Calculated properties

a free-standing (001) film of 6 cation layers cut from polar orthorhombic (Pca21) ZrO2, polar axis c, 1×2 cell, with 2 × (OH⁻ added on the positive face and H⁺ added on the negative face), doped with 2 N for O and 1 O vacancy per 53 Å² cell, dopants in the outermost cation layer at the polarization's negative face | r2SCAN on r2SCAN+rVV10 geometries (remark: the same calculation in r2SCAN+rVV10 missed its lab check; the doped film is only metastable with the dopants in the middle) | segregation energy from the film's middle (negative if favorable) -1.155 eV per N
t-Hf₀.₅Zr₀.₅O₂ (101) slab in vacuum (P42/nmc, 6 cation layers), indexed on a 3.6 × 3.6 × 5.2 Å cell, Hf and Zr in alternate planes, bare, doped with 2 N for O and 1 O vacancy per 45 Å² cell, dopants in the second cation layer | PBEsol on r2SCAN+rVV10 geometries (remark: the same calculation in r2SCAN+rVV10 missed its lab check; the doped film is only metastable; the doped film is only metastable with the dopants in the middle) | segregation energy from the film's middle (negative if favorable) -0.555 eV per N
vacuum-separated HfO₂ (100) slab containing 6 cation planes and constructed from the non-centrosymmetric orthorhombic structure (space group Pca2_1), polar axis c, 1×2 cell, bare, doped with 2 N for O and 1 O vacancy per 51 Å² cell, dopants in the outermost cation layer | PBEsol on r2SCAN+rVV10 geometries (remark: the same calculation in r2SCAN+rVV10 missed its lab check; the doped film is only metastable; the doped film is only metastable with the dopants in the middle) | segregation energy from the film's middle (negative if favorable) -0.473 eV per N